First-principles data

Sb on Ga's site in ZnInGaO4 (space group R3m) (ordered model, charge +2) was studied in r²SCAN, where its off-center displacement of Sb equals 0.01 angstrom.
A C atom (bonded to 3 H and N; one of 4 alike) of intact adsorbed Hf(NEtMe)4 on OH-terminated amorphous SiO2 (4.1 OH nm⁻²) (coverage 0.69 per nm²) was studied in r2SCAN ΔSCF on r2SCAN+rVV10 geometries (remark: its lab check passed, but had no case like this; one small patch, and a learned potential made the glass; the surface is metastable, as it has a lower form; at best metastable, as a reacted form is lower), where its C 1s core ionization energy (relative to the vacuum level of the surface with no adsorbate, calibrated using one experimental peak) equals 290.85 eV.
Within detailed balance with unit sticking on rev-vdW-DF2, O2(ads) on Ru(0001) (remark: this method missed its lab check on binding energies; some starts fell apart, so it may be short-lived) is found to have a common logarithm of the desorption rate coefficient k_des in s⁻¹ at 200 °C of 5.8, a common logarithm of the desorption rate coefficient k_des in s⁻¹ at 300 °C of 7.5 and a common logarithm of the desorption rate coefficient k_des in s⁻¹ at 400 °C of 8.7.
Within r2SCAN+rVV10 on rescaled PBEsol geometries, the step along [0-11] (that of faces tilted towards (100)) on the (211) surface of Mo (space group Im-3m) (unreconstructed, one layer high) (remark: this method missed its lab check; depends on the convention for the terraces' area, here their perpendicular projection) is found to have a formation energy per unit step length extrapolated to the non-interacting step limit from terrace widths between 4.5 and 15.4 Å of 114.7 meV/Å.
the gas-phase reaction BH2(vinyl) → BH2 + vinyl was studied in r2SCAN-D4//PBE0-D3(BJ) (remark: not checked against measurements), where its bond dissociation enthalpy (BDE) at 298 K equals 461.4 kJ mol⁻¹.
Within rev-vdW-DF2//r2SCAN+rVV10, MoF6 adsorbed on a full inhibitor layer of bis(dimethylamino)dimethylsilane (bound by SiMe2(NMe2)2 → SiC4H12N* + C2H6N*; 1.3 per nm²) on clean W(110) surface (1.48 nm² cell) (remark: not checked against measurements) is found to have an adsorption energy for molecular (undissociated) adsorption, negative if favorable of -2.18 eV.
Within ωB97M-V//r2SCAN+rVV10, SnCl4 adsorbed on clean Si(100)-(2×2), primitive cell, buckled dimers (coverage 0.85 per nm², reacted: split into SnCl2 (on Si) and 2 × Cl (on Si), 2 Sn-Cl bonds opened) (remark: the same calculation in r2SCAN+rVV10 missed its lab check; other products may be lower) is found to have an adsorption energy with surface reaction, referenced to the gas-phase molecule (exothermic negative) of -5.49 eV.
Within r²SCAN, Zn replacing Al near the interface of an amorphous Al2O3 layer on amorphous InGaZn4O7 (5.2 Å into the amorphous Al2O3 from interface 1, at a site bonded to 4 O) (remark: one site in one model; shallow levels aren't counted) is found to have a stable defect charge at EF − EV = 0, with EV that of a-InGaZn4O7 of 0.00 e and a most stable charge state when EF lies at the CBM of a-InGaZn4O7 of -1 e.
Within PBEsol ΔSCF on HSE06 geometries, an O atom (bonded to 3 Al at 1.78 to 1.89 Å; 2.9 Å from the defect's centre; 5.3 Å into the amorphous Al2O3 from the interface) at an O vacancy with added Cl (charge +1; 5.2 Å into the amorphous Al2O3 from the interface) in a stack of amorphous Al2O3 on amorphous InGaZnO4 (remark: atoms' shifts narrowly missed their lab check; one small model of the interface; the band offset between the layers probably has the wrong sign) is found to have an O 1s CLS vs. mean BE inside defect-free a-InGaZnO4 of 1.25 eV, an O 1s initial-state shift with respect to the average binding energy in the interior of the amorphous InGaZnO4 without the defect of -0.06 eV and a final-state contribution to the O 1s core-level shift relative to the mean line inside defect-free amorphous InGaZnO4 of 1.31 eV.
Ca and Hf co-doped wurtzite Al0.75Sc0.25N (8.33% and 8.33% of cation sites, respectively) (stress-free, one quasi-random Al28Sc12Hf4Ca4N48 cell) was studied in r²SCAN (remark: the same calculation in r2SCAN+rVV10 missed its lab check), where its squared thickness-mode coupling factor k_t² equals 20.8 %.
Within PBEsol on r2SCAN+rVV10 geometries, a slab model of the monoclinic HfO2 (010) surface (P21/c, free-standing, 6 cation layers) (with 2 NH3 taken up on each face per 26 Å² cell) (remark: not checked against measurements; sensitive to the arrangement of H) is found to have a magnitude of the vacuum-level step across the film of 0.01 eV.
Within DLPNO-CCSD(T)/CBS//B3LYP-D4 plus ωB97M-V/SMD solvation with no outer waters, the aqueous equilibrium [Zn(H2O)6]²⁺ + S2O3²⁻ ⇌ [Zn(S2O3)(H2O)5] + H2O (ligand, in any protonation state: thiosulfate) (remark: the same calculation in ωB97M-V/SMD missed its lab check; the method's mean absolute error on like measurements is 9.5 log units) is found to have a log10 of the association constant at 25 °C of 11.1.
Within r²SCAN, near-interface H interstitial in nitrided SiO2/4H-SiC on the polar faces (4.9 Å into the 4H-SiC from interface 1, the Si face, (0001), of 4H-SiC against nitrided SiO2, bonded to 1 C + 1 Si at charge +1, bonded to 2 Si at charge -1) (remark: one site in one model; shallow levels aren't counted; its depth differs with its charge) is found to have a trap charge state in equilibrium with EF at Ev of 4H-SiC of 1 e and an equilibrium charge state at EF = EC in 4H-SiC of -1 e.
Within DD-RSH-CAM, Sb on Se's site in monoclinic As2Se3 (space group P21/c) (on the 4e site with 2 As neighbours at a mean 2.45 Å) is found to have a nearest-neighbour distance dNN of Sb (neighbour: As), charge -1 of 2.66 angstrom and a displacement of Sb from the lattice site in charge state -1 of 0.41 angstrom.
An O atom (bonded to 2 Hf at 2.03 to 2.13 Å and 1 Ti at 2.08 Å; 2.8 Å from the defect's centre; 2.1 Å into the amorphous HfO2 from the electrode's outer plane) at an O vacancy (2.1 Å into the amorphous HfO2 from the electrode's outer plane) in a stack of a-HfO2/a-SiO2 between TiN(001) electrodes with 1.7 extra O atoms per nm² was studied in PBEsol ΔSCF on r2SCAN geometries (remark: atoms' shifts narrowly missed their lab check; one small model of the interface; includes a wider rearrangement of the stack; atoms move off their sites; the shift's zero is unsure by a few tenths of an eV), where its O 1s XPS chemical shift from the mean binding energy 3–5.5 Å from the metal electrode in defect-free amorphous HfO2 equals -0.81 eV, its O 1s initial-state BE shift relative to the average for atoms between 3 and 5.5 Å from the metal in pristine amorphous HfO2 equals -0.47 eV and its O 1s core-level shift due to final-state effects, taking as reference the mean line 3 to 5.5 Å from the metal in the defect-free amorphous HfO2 layer equals -0.34 eV.
Within rev-vdW-DF2, the CH2C(CH)O + O → CH2C(C)O + OH reaction with all species adsorbed on Rh(111) (remark: this method missed its lab check) is found to have an activation barrier with respect to the separately adsorbed reactants of 1.31 eV.
Within r2SCAN+rVV10, a free-standing (111) film of 5 cation layers cut from polar orthorhombic (Pca21) ZrO2 (polar axis c, with 4 × (O added as a peroxide) on each face per 46 Å² cell) (remark: not checked against measurements) is found to have a mean bond length of peroxide O bound to 3 cations (at the polarization's negative face) of 2.25 Å and a mean Bader charge of peroxide O bound to 3 cations (at the polarization's negative face) of -0.75 e.